DFT results

## Be8Cd8Sn16AsP31 (space group P1, no. 1)
r2SCANh results
formation energy: -0.2 eV atom⁻¹

## Ba5Nb5O17 (space group Immm, no. 71)
r²SCAN results
formation energy: -3.2 eV atom⁻¹

## Ca15Cu16ZnO32 (space group C2/m, no. 12)
r2SCAN+U results
formation energy: -2.0 eV atom⁻¹

## B2 MnRh
r²SCAN results
formation energy: -0.4 eV atom⁻¹